Task: estimate the r²SCAN result for lithium antimonide (Li3Sb) [Fm-3m].
Answer: formation energy -0.75 eV/atom

Q: What does DFT-LDA give for Nb2PdNiZn2In2 [P-4m2]?
A: The formation energy is -0.04 eV/atom.

Task: estimate the GGA-PBEsol result for WRhPtNi [I-4m2].
Answer: formation energy -0.28 eV/atom

Q: What does PET-OMat-S (machine-learned potential) give for Sn4SSe2Te [Cmmm]?
A: The formation energy is -0.39 eV/atom.

Task: estimate the r²SCAN result for YInAl2N4 [I-4].
Answer: formation energy -1.23 eV/atom

Q: What does DFT-LDA give for Rb2TeCl2Br4 [I4/m]?
A: The formation energy is -1.41 eV/atom.

Task: estimate the optB86b-vdW result for MgSc2CSb [P4/mmm].
Answer: formation energy -0.68 eV/atom

Q: What does r²SCAN give for SrCu2Sn [R-3m]?
A: The formation energy is -0.28 eV/atom.

Q: What does HSE give for CaNiAgSi2 [I-4m2]?
A: The formation energy is -0.33 eV/atom.

Task: estimate the optB88-vdW result for WSi2C3 [P3m1].
Answer: formation energy 0.08 eV/atom

Q: What does GGA-PBEsol give for BaAgGaSn2 [I-4m2]?
A: The formation energy is -0.43 eV/atom.

Task: estimate the HSE result for Ti6ZnAs2 [P-62m].
Answer: formation energy -0.66 eV/atom

Task: estimate the GGA-PBEsol result for Sc3ZrAs2 [P-4m2].
Answer: formation energy -1.01 eV/atom

Task: estimate the DFT-LDA result for YAuAl2 [Cmcm] (remark: doubtful: it includes the strain energy of another functional's geometry).
Answer: formation energy -0.74 eV/atom

Q: What does MS2 give for Cs3SO4Br [P-43m]?
A: The formation energy is -1.81 eV/atom.

Task: estimate the PET-OMat-S (machine-learned potential) result for Y2SeS2 [C2/m].
Answer: formation energy -2.04 eV/atom